CuNbZr(103) surface (space group P4/nmm, No. 129) / r²SCAN / work function: 4.18 eV
Cd2Ge2As3P (space group C2, No. 5) / r²SCAN+rVV10 / formation energy: -0.14 eV/atom
orthorhombic europium manganite(100) surface / r²SCAN / surface energy: 1.20 J/m2
Sc4GeN3 (space group P63/mmc), (10-10) surface / r²SCAN+rVV10 / surface energy: 1.68 J/m2
Pt2Tl2O7 pyrochlore / the RPA on formation and cohesion (on r²SCAN's orbitals) / cohesive energy by the RPA: 3.77 eV per atom / formation energy by the RPA: -0.79 eV per atom
cadmium(II) telluride (CdTe) / r²SCAN+rVV10 / shear modulus: 14 GPa / Young's modulus: 37 GPa; vs experiment: shear modulus 14.2 GPa, Young's modulus 37 GPa (zincblende)
TiZn2ON2 (space group Cmc21, No. 36) / HSE06 / calculated least direct gap: 3.37 eV
YMgCu4 (space group F-43m) / r²SCAN / density: 6.62 g/cm³ / energy above competing phases: -33 meV/atom / cohesive energy: 3.79 eV/atom / states at Fermi level: 0.39 per eV per atom